Calculated properties

Compound, Space group, Case, Method, Formation energy [eV]
Mo7W5, P2/m, "neutral Mo-site vacancy (VMo) (site 3 of 4), 24-atom host supercell, Mo-rich regime", r2SCAN, 3.39